Calculated properties

[rev-vdW-DF2] AlH(hfac) adsorbed on Rh(111), hfac: hexafluoroacetylacetonate: d_max(O-C) within the adsorbate = 1.41 Å, d_max(C-C) within the adsorbate = 1.53 Å, d_max(C-F) within the adsorbate = 1.36 Å
[rev-vdW-DF2] BH2OC(CF3)(CHC(CF3)(O))(ads) on Ru(0001): d_max(O-C) within the adsorbate = 1.50 Å, d_max(C-C) within the adsorbate = 1.54 Å, d_max(C-F) within the adsorbate = 1.38 Å